Simulation summary

With PET-MAD-S 1.6 (machine-learned potential), we obtain for SbSO in I4/mmm (+2% uniaxial strain along [110]) (remark: without LO-TO splitting) a top zone-centre optical mode of 529 1/cm. Calculations on VW₄ in R3̄m with DFT-PBEsol (remark: without LO-TO splitting) yield a top zone-centre optical mode of 289 1/cm. Calculations on Hg2SeTe in R3m with r²SCAN+rVV10 (remark: without LO-TO splitting) yield a top zone-centre optical mode of 128 1/cm. With DFT-PBEsol, we obtain for Ta₂VW₃ in P4/mmm (remark: without LO-TO splitting) a top zone-centre optical mode of 300 1/cm. With DFT (LDA), we obtain for Mg2C3 in C2/m (+3.6% uniaxial strain along [001], other dimensions held) (remark: without LO-TO splitting) a top zone-centre optical mode of 1720 1/cm. Calculations on Sr2K2NiO2Se2 in I4/mmm with DFT-r2SCAN (remark: without LO-TO splitting) yield a top zone-centre optical mode of 377 1/cm. With DFT-r2SCAN, we obtain for gamma-dicalcium silicate (remark: without LO-TO splitting) a top zone-centre optical mode of 935 1/cm. Calculations on Cs₂ZrCl₆ (cesium zirconium chloride) in P3̄m1 (+1% uniaxial strain along [1-100]) with HSE12+SOC (remark: without LO-TO splitting) yield a top zone-centre optical mode of 323 1/cm. Calculations on SrZnC2O6 in R-3 with DFT-r2SCAN (remark: without LO-TO splitting) yield a top zone-centre optical mode of 1420 1/cm. Calculations on AlVO4 in F-43m with DFT-HSE06 (remark: without LO-TO splitting) yield a top zone-centre optical mode of 1079 1/cm. With MEAM (force field), we obtain for AuCd-type MoPt (+1.2% shear strain between [010] and [001]) (remark: without LO-TO splitting) a top zone-centre optical mode of 338 1/cm. Calculations on Al₂CuPtRu₂ in C2 with DFT-PBEsol (remark: without LO-TO splitting) yield a top zone-centre optical mode of 350 1/cm. With HISS, we obtain for Ag₂Pd₅Pt in P2/m (remark: without LO-TO splitting) a top zone-centre optical mode of 216 1/cm. Calculations on CaF₆KSc in P6̄ with DFT-r2SCAN (remark: without LO-TO splitting) yield a top zone-centre optical mode of 442 1/cm. Calculations on As₄Cs₃H₄Rb in P1 (at 2 GPa) with DFT-HSE06 (remark: without LO-TO splitting) yield a top zone-centre optical mode of 2033 1/cm. Calculations on CdGaSSb in R3m with PET-MAD-S 1.6 (machine-learned potential) (remark: without LO-TO splitting) yield a top zone-centre optical mode of 292 1/cm. With HSE03, we obtain for MgSc₂Zn in Fm3̄m (remark: without LO-TO splitting) a top zone-centre optical mode of 276 1/cm. Calculations on Cd₂Se₃Zn in P3m1 (-2% uniaxial strain along [0001]) with DFT-PBEsol (remark: without LO-TO splitting) yield a top zone-centre optical mode of 232 1/cm. With rVV10, we obtain for NS (sulfur mononitride) in P2₁/c (remark: without LO-TO splitting) a top zone-centre optical mode of 897 1/cm. Calculations on Pb₅Se₃Te₂ in Immm (at 4 GPa) with MACE-MPA-0 (machine-learned potential) (remark: without LO-TO splitting) yield a top zone-centre optical mode of 171 1/cm. Calculations on HfHgSe₂ in P3m1 with DFT-PBEsol (remark: without LO-TO splitting) yield a top zone-centre optical mode of 224 1/cm. With rVV10, we obtain for S₂Se₂SnZr in P3̄m1 (remark: without LO-TO splitting) a top zone-centre optical mode of 316 1/cm. Calculations on Ba₂BiO₆Sc in R3̄ (+2% biaxial strain in the (0001) plane) with SevenNet-0 (machine-learned potential) (remark: without LO-TO splitting) yield a top zone-centre optical mode of 608 1/cm. Calculations on C2F6O3 in P-1 (at 4.5 GPa) with rVV10 (remark: without LO-TO splitting) yield a top zone-centre optical mode of 1212 1/cm. With DFT-PBEsol, we obtain for C₂SiTa₂W in I4mm (remark: without LO-TO splitting) a top zone-centre optical mode of 684 1/cm. With rVV10, we obtain for In₂SSb₂SeTe₄ in P2/m (remark: without LO-TO splitting) a top zone-centre optical mode of 171 1/cm. Calculations on LaZr3 in P4/mmm with PET-OMat-S (machine-learned potential) (remark: without LO-TO splitting) yield a top zone-centre optical mode of 174 1/cm. With PET-OMat-S (machine-learned potential), we obtain for SrPtSi2 in R-3m (remark: without LO-TO splitting) a top zone-centre optical mode of 302 1/cm. With DFT-PBEsol, we obtain for As₂KNaZn₂ in P3̄m1 (remark: without LO-TO splitting) a top zone-centre optical mode of 249 1/cm. Calculations on Bi₂SSb₂SeTe₄ in Cm (+1% uniaxial strain along [001]) with r²SCAN+D3(BJ) (remark: without LO-TO splitting) yield a top zone-centre optical mode of 218 1/cm. With DFT-PBEsol, we obtain for Rh₇Ta in Fm3̄m (remark: without LO-TO splitting) a top zone-centre optical mode of 257 1/cm. With DFT-PBEsol, we obtain for KNaTl2I4 in P2/m (-1.5% uniaxial strain along [100]) (remark: without LO-TO splitting) a top zone-centre optical mode of 127 1/cm.